Simulation summary

Within HSE06 on r2SCAN geometries, an O atom (bonded to 3 Ga; 2.59 Å from the defect) at interstitial H (charge -1; as a hydroxyl; nearest metals Zn at 2.4 Å, Ga at 2.4 Å, Ga at 2.4 Å, Ga at 2.5 Å and Ga at 2.7 Å) in a-In–Ga–Zn–O with cation ratio In:Ga:Zn = 1:4:1 (remark: such values missed their lab check; a learned potential made the glass; metals trap two of the electrons, and in HSE06 such forms are almost never as stable as charge +1; includes a lasting rearrangement of the glass) is found to have a quadrupole coupling C_Q of ¹⁷O of 6.99 MHz. An O atom (bonded to 1 Ga and 2 Zn; 2.78 Å from the defect) at an O vacancy holding one H (charge -1; as H on metal; the missing O was bonded to 2 In and 2 Zn; nearest metals In at 1.7 Å, In at 2.1 Å, Zn at 2.3 Å, Zn at 2.3 Å and In at 3.2 Å) in a-In–Ga–Zn–O with cation ratio In:Ga:Zn = 4:2:3 was studied in LAK on r2SCAN geometries (remark: such values missed their lab check; a learned potential made the glass; metals trap two of the electrons, and in HSE06 such forms are almost never as stable as charge +1), where its quadrupole coupling C_Q of ¹⁷O equals 5.03 MHz. Within DFT (r2SCAN), an O atom (bonded to 1 Ga and 3 Zn; to 3 Zn without the defect; 2.90 Å from the defect) at interstitial H (charge -1; as H on metal; nearest metals Zn at 1.7 Å, Zn at 1.8 Å, Zn at 2.9 Å, Zn at 3.0 Å and Ga at 3.1 Å) in amorphous GaZnO_x (Ga/Zn = 1/5) (remark: such values missed their lab check; a learned potential made the glass; usually not the lowest form at this charge) is found to have a quadrupole coupling C_Q of ¹⁷O of -1.69 MHz and a field-gradient asymmetry η of 0.57. Within HSE06 on r2SCAN geometries, an O atom (bonded to 3 Ga at 1.87 to 1.94 Å) in amorphous InGaO_x (In/Ga = 1/5) (defect-free, quenched sample 3) (remark: such values missed their lab check; a learned potential made the glass) is found to have a quadrupole coupling C_Q of ¹⁷O of 6.67 MHz. An O atom (bonded to 1 In and 2 Ga; 3.24 Å from the defect) at an O vacancy (charge 0; the missing O was bonded to 2 In and 2 Ga; nearest metals Ga at 1.8 Å, In at 1.9 Å, Ga at 2.4 Å, In at 2.6 Å and Ga at 3.4 Å) in low-density a-InGaZnO4 model with ρ = 5.53 g·cm⁻³ was studied in DFT (r2SCAN) (remark: such values missed their lab check; a learned potential made the glass), where its quadrupole coupling C_Q of ¹⁷O equals 6.07 MHz and its field-gradient asymmetry η equals 0.22. Within DFT (r2SCAN), an O atom (bonded to 4 Ga; to 3 Ga without the defect; 3.49 Å from the defect) at an O vacancy with one H 2.9 Å away (charge -1; as H on metal; the missing O was bonded to 3 Ga; the metals nearest to the vacant site are Ga at 1.3 Å, Ga at 1.6 Å, Ga at 2.6 Å, Ga at 3.5 Å and Ga at 3.5 Å) in am-Ga2O3 (remark: such values missed their lab check; a learned potential made the glass; metals trap two of the electrons) is found to have a quadrupole coupling C_Q of ¹⁷O of 2.61 MHz and a field-gradient asymmetry η of 0.64. Within LAK on r2SCAN geometries, an O atom (bonded to 3 Ga; 3.50 Å from the defect) at interstitial H (charge +1; as a hydroxyl; nearest metals Ga at 2.5 Å, Ga at 2.5 Å, Ga at 2.8 Å, Zn at 3.1 Å and Zn at 3.3 Å) in amorphous GaZnO_x (Ga/Zn = 5/1) (remark: such values missed their lab check; a learned potential made the glass) is found to have a quadrupole coupling C_Q of ¹⁷O of 6.00 MHz. An O atom (bonded to 3 In at 2.05 to 2.21 Å) in amorphous In-Ga-Zn oxide (In:Ga:Zn = 5:1:3) (defect-free, quenched sample 6) was studied in DFT (r2SCAN) (remark: such values missed their lab check; a learned potential made the glass), where its quadrupole coupling C_Q of ¹⁷O equals 5.91 MHz and its field-gradient asymmetry η equals 0.23. An O atom (bonded to 2 Ga and 2 Zn; to 2 Ga and 1 Zn without the defect; 2.26 Å from the defect) at an O vacancy with one H 3.0 Å away (charge -1; as H on metal; the missing O was bonded to 2 Ga and 1 Zn; the metals nearest to the vacant site are Zn at 1.8 Å, In at 2.0 Å, In at 2.5 Å, Ga at 3.3 Å and Ga at 3.5 Å) in a-In–Ga–Zn–O with cation ratio In:Ga:Zn = 2:3:1 was studied in LAK on r2SCAN geometries (remark: such values missed their lab check; a learned potential made the glass; metals trap two of the electrons, and in HSE06 such forms are almost never as stable as charge +1; includes a lasting rearrangement of the glass), where its quadrupole coupling C_Q of ¹⁷O equals -1.23 MHz. An O atom (bonded to 3 In and 1 Zn at 2.03 to 2.28 Å) in a-In–Ga–Zn–O with cation ratio In:Ga:Zn = 10:1:1 (defect-free, quenched sample 6) was studied in HSE06 on r2SCAN geometries (remark: such values missed their lab check; a learned potential made the glass), where its quadrupole coupling C_Q of ¹⁷O equals -2.94 MHz. Within HSE06 on r2SCAN geometries, an O atom (bonded to 2 In and 2 Zn at 1.90 to 2.19 Å) in a-In–Ga–Zn–O with cation ratio In:Ga:Zn = 2:1:2 (defect-free, quenched sample 7) (remark: such values missed their lab check; a learned potential made the glass) is found to have a quadrupole coupling C_Q of ¹⁷O of 4.49 MHz. Within HSE06 on r2SCAN geometries, an O atom (bonded to 3 Zn; to 1 Ga and 3 Zn without the defect; 2.45 Å from the defect) at interstitial H (charge -1; as a hydroxyl; nearest metals Zn at 2.2 Å, Zn at 2.4 Å, Ga at 2.4 Å, Zn at 2.7 Å and Zn at 2.8 Å) in a-In–Ga–Zn–O with cation ratio In:Ga:Zn = 1:3:6 (remark: such values missed their lab check; a learned potential made the glass; metals trap two of the electrons, and in HSE06 such forms are almost never as stable as charge +1; includes a lasting rearrangement of the glass) is found to have a quadrupole coupling C_Q of ¹⁷O of 4.76 MHz. An O atom (bonded to 1 In and 2 Ga at 1.84 to 2.24 Å) in a-In–Ga–Zn–O with cation ratio In:Ga:Zn = 3:2:1 (defect-free, quenched sample 6) was studied in HSE06 on r2SCAN geometries (remark: such values missed their lab check; a learned potential made the glass), where its quadrupole coupling C_Q of ¹⁷O equals 5.28 MHz. An O atom (bonded to 1 In, 1 Ga and 2 Zn; 2.77 Å from the defect) at an O vacancy with one H 3.9 Å away (charge -1; as H on metal; the missing O was bonded to 2 In and 1 Zn; the metals nearest to the vacant site are Ga at 1.1 Å, Zn at 1.8 Å, Zn at 2.0 Å, In at 3.3 Å and Zn at 3.4 Å) in a-In–Ga–Zn–O with cation ratio In:Ga:Zn = 3:1:1 was studied in LAK on r2SCAN geometries (remark: such values missed their lab check; a learned potential made the glass; it may ionize in a larger cell; metals trap two of the electrons, and in HSE06 such forms are almost never as stable as charge +1), where its quadrupole coupling C_Q of ¹⁷O equals 3.15 MHz. Within HSE06 on r2SCAN geometries, an O atom (bonded to 1 In and 3 Zn; 3.12 Å from the defect) at an O vacancy holding two H (charge 0; as two H on metals; the missing O was bonded to 2 In and 2 Zn; nearest metals Zn at 1.9 Å, In at 2.4 Å, Zn at 2.6 Å, In at 2.8 Å and Zn at 3.0 Å) in amorphous In-Zn oxide (In:Zn = 1:2) (remark: such values missed their lab check; a learned potential made the glass) is found to have a quadrupole coupling C_Q of ¹⁷O of -3.22 MHz. An O atom (bonded to 4 In at 2.14 to 2.25 Å) in amorphous InZnO_x (In/Zn = 2/1) (defect-free, quenched sample 5) was studied in HSE06 on r2SCAN geometries (remark: such values missed their lab check; a learned potential made the glass), where its quadrupole coupling C_Q of ¹⁷O equals -2.42 MHz.